PBEsol ΔSCF on r²SCAN geometries predicts that a scandium–nitrogen defect pair (Sc(Hf)–N(O)) in ordered Hf0.5Zr0.5O2 (Pc, No. 7) (polar orthorhombic phase, Hf and Zr in alternate (001) planes, charge 0, on the O site with 2 Hf at 2.04 to 2.13 Å and 1 Zr at 2.17 Å, atom: Sc with 6 O at 2.02 to 2.26 Å and 1 N at 2.21 Å, part of the defect) (remark: such values missed their lab check, which had only other elements) has a core-level Sc 2p binding-energy shift (relative to Sc on Hf's site at charge -1) of -0.37 eV.
PBEsol ΔSCF on r²SCAN geometries gives a scandium–beryllium defect pair (Sc(Al)–Be(Al)) in AlN (charge -1, atom: Sc with 5 N at 2.01 to 2.82 Å, part of the defect) (remark: such values missed their lab check, which had only other elements) a core-level Sc 2p binding-energy shift (relative to Sc on Al's site at charge 0) of -0.58 eV.
PBEsol ΔSCF on r²SCAN geometries predicts that a scandium–chlorine defect pair (Sc(Zr)–Cl(O)) in monoclinic O2Zr (P2_1/c, No. 14) (charge 0, on the O site with 3 Zr at 2.05 to 2.16 Å, atom: Sc with 6 O at 2.03 to 2.56 Å and 1 Cl at 2.39 Å, part of the defect) (remark: such values missed their lab check, which had only other elements) has a core-level Sc 2p binding-energy shift (relative to Sc on Zr's site at charge -1) of 0.10 eV.